Simulation summary

breakdown of CHC already adsorbed on molybdenum (111) into CH* and adsorbed C by harmonic transition-state theory on RPBE//rev-vdW-DF2 → log10 of the forward rate coefficient in s⁻¹ at 200 °C 0.7, log10 of the forward rate coefficient in s⁻¹ at 300 °C 2.9, log10 of the forward rate coefficient in s⁻¹ at 400 °C 4.5, 300 °C reverse rate constant per site at unit coverages, log10(k/s⁻¹) 6.2
the reaction CO2* → CO* + O* on Rh(111) by harmonic transition-state theory on r2SCAN+rVV10//rev-vdW-DF2 (remark: the same calculation in rev-vdW-DF2 missed its lab check on barriers; the slab's lower magnetic state isn't used) → log10 of the forward rate coefficient in s⁻¹ at 200 °C 7.0, log10 of the forward rate coefficient in s⁻¹ at 300 °C 7.6, log10 of the forward rate coefficient in s⁻¹ at 400 °C 8.1, 300 °C reverse rate constant per site at unit coverages, log10(k/s⁻¹) -0.3, log₁₀ of the surface reaction probability per collision from the gas phase at 300 °C -3.9
Si2* → 2 Si* on Ru(10-15) by harmonic transition-state theory on r2SCAN+rVV10//rev-vdW-DF2 (remark: the same calculation in rev-vdW-DF2 missed its lab check on barriers; an adsorbate's atoms are at most weakly bonded to each other) → log10 of the forward rate coefficient in s⁻¹ at 200 °C 3.8, log10 of the forward rate coefficient in s⁻¹ at 300 °C 5.4, log10 of the forward rate coefficient in s⁻¹ at 400 °C 6.5
reaction CH3NCH* → CH3N* + CH* on Si/Ti-terminated C54-TiSi2(131) (axes a < b < c) by harmonic transition-state theory on optB88-vdW//rev-vdW-DF2 (remark: the same calculation in rev-vdW-DF2 missed its lab check on barriers; the surface itself rearranges) → log10 of the forward rate coefficient in s⁻¹ at 200 °C 2.0, log10 of the forward rate coefficient in s⁻¹ at 300 °C 4.0, log10 of the forward rate coefficient in s⁻¹ at 400 °C 5.5, 300 °C reverse rate constant per site at unit coverages, log10(k/s⁻¹) -5.9
the reaction Ir(hfac)(CO)2* + O* → Ir(hfac)(CO)* + CO2* on Ir(111), hfac: hexafluoroacetylacetonate by harmonic transition-state theory on RPBE//rev-vdW-DF2 → log10 of the forward rate coefficient in s⁻¹ per surface site at 200 °C, for unit coverages of the reactants -3.6, log10 of the forward rate coefficient in s⁻¹ per surface site at 300 °C, for unit coverages of the reactants -0.7, log10 of the forward rate coefficient in s⁻¹ per surface site at 400 °C, for unit coverages of the reactants 1.3, 300 °C reverse rate constant per site at unit coverages, log10(k/s⁻¹) -3.3
the reaction SiF2I2* → SiF2I* + I* on Si-terminated tetragonal MoSi2(112) by harmonic transition-state theory on RPBE//rev-vdW-DF2 (remark: the reactant is unbound in this method, so this means little) → log10 of the forward rate coefficient in s⁻¹ at 200 °C 8.8, log10 of the forward rate coefficient in s⁻¹ at 300 °C 9.4, log10 of the forward rate coefficient in s⁻¹ at 400 °C 9.9